First-principles data

Experiment gives unstrained SnO (P4/nmm) a band gap of 0.7 eV (indirect, approximate). Within WC, SnO (Pca21) (+3% uniaxial strain along [100]) is found to have a calculated E<sub>g</sub> of 1.51 eV. LiScBi<sub>2</sub>O<sub>6</sub> (R3, No. 146) was studied in HSE06, where its calculated E<sub>g</sub> equals 2.27 eV. HfZrTi<sub>2</sub>Ni<sub>4</sub>Si<sub>4</sub> (Cm, No. 8) (uniaxial strain ε = +1.6% along [100]) was studied in PBEsol, where its calculated E<sub>g</sub> equals 0.00 eV. Experiment gives TiO2 (phase not stated) a band gap of 2.9 eV. hollandite TiO<sub>2</sub> (I4/m, No. 87) was studied in HSE06, where its calculated E<sub>g</sub> equals 4.15 eV. Within PBEsol, CoCrSb (Pnma, No. 62) is found to have a calculated E<sub>g</sub> of 0.00 eV. Y<sub>2</sub>MnNi<sub>4</sub>P<sub>3</sub> (P-4m2, No. 115) was studied in HSE06, where its calculated E<sub>g</sub> equals 0.00 eV. Ge<sub>3</sub>Sn<sub>2</sub>Se<sub>2</sub>Te<sub>3</sub> (C2/m, No. 12) was studied in HSE06, where its calculated E<sub>g</sub> equals 0.00 eV. Au6Si (R-3) was studied in r2SCAN, where its calculated E<sub>g</sub> equals 0.00 eV.